Simulation summary

tetragonal Pd6SbSc (P4/mmm, no. 123) by HSE06 hybrid DFT → computed bandgap 0.00 eV
tetragonal MnPd5S (P4/mmm, no. 123) by r2SCAN meta-GGA → Fermi-level density of states 0.39 per eV per atom
orthorhombic Ge10Li8Pr7 (Cmmm, no. 65) by r2SCAN meta-GGA → plasma energy ħω_p 1.85 eV, square root of the mean-square Fermi velocity 4.28 ×10⁵ m/s, product of resistivity and mean free path 65.6 ×10⁻¹⁶ Ω m², smallest principal plasma frequency 1.11 eV, largest intraband plasma frequency 2.44 eV, ρλ along the most favorable axis 40.6 ×10⁻¹⁶ Ω m²
MnPSe3 (R-3) by r2SCAN + SOC → MCA constant -0.35 MJ/m³, E_MAE -0.26 meV per magnetic atom
TlAg2GaS4 (I-4) by HSE06 hybrid DFT → computed bandgap 1.17 eV
hexagonal Ge6Mn6Zn (P6/mmm, no. 191) by r2SCAN meta-GGA → magnitude of e²qQ/h at the Zn site 13.1 MHz, max. NQR freq. (Zn) 3.94 MHz
monoclinic Bi2PtRh (Pm, no. 6) by r2SCAN meta-GGA → Re(ε) at 633 nm -8.6, imaginary relative permittivity (2nk) at 633 nm 28
Li2S·5H2O (Cmcm) by r2SCAN+rVV10 → m_h* (∥ a) 3.6 mₑ, c-axis hole effective mass 10 mₑ, effective hole mass parallel to b 25 mₑ